{"compound": "InAl5P6 (indium aluminum phosphide)", "space_group": "C222", "system": "under biaxial strain of -2.25% in the (001) plane", "method": "r²SCAN", "longest distance from P to its first shell of neighbours [Å]": 2.507, "strain normal to the (001) plane [%]": 2.195}
{"compound": "Ag2CuAl", "space_group": "P4/mmm", "method": "HSE", "remark": "doubtful: it relaxed to a cell whose proportions differ from the given one's by over 8%", "elastic constant C44 [GPa]": 70.36}
{"compound": "BaCa3S4 (barium calcium sulfide)", "space_group": "P4/mmm", "method": "MS0", "volume [Å³ per atom]": 26.3}
{"compound": "Ta-W-Nb compound Ta2W3Nb2", "space_group": "R-3m", "method": "PET-OMat-S (machine-learned potential)", "volume [Å³ per atom]": 17.2}
{"compound": "NaBaAgHfS4", "space_group": "P-42c", "method": "DFT-LDA", "remark": "doubtful: it includes the strain energy of another functional's geometry", "energy of formation [eV per atom]": -1.38}
{"compound": "WGe2", "space_group": "I4/mmm", "system": "-1.2% biaxial strain in the (110) plane", "method": "PBEsol+D3(BJ)+SOC", "density of states within about 0.2 eV of the Fermi level [states/eV per atom]": 0.257, "mean Fermi velocity [10⁵ m/s]": 4.384}
{"compound": "Hg3STe2", "space_group": "P3m1", "system": "at the lattice parameters of Cd3STe2", "method": "PET-OMAD-S (machine-learned potential)", "shear modulus (Hill average) [GPa]": 10.20, "Young's modulus (Hill average) [GPa]": 28.56, "elastic constant C11 [GPa]": 61.14, "elastic constant C12 [GPa]": 43.65, "elastic constant C13 [GPa]": 36.18, "elastic constant C33 [GPa]": 78.62}
{"compound": "ScAlSi2 (scandium aluminum silicide)", "space_group": "P-3m1", "method": "r²SCAN", "lowest optical phonon at the zone centre (negative if imaginary) [cm⁻¹]": 113.1}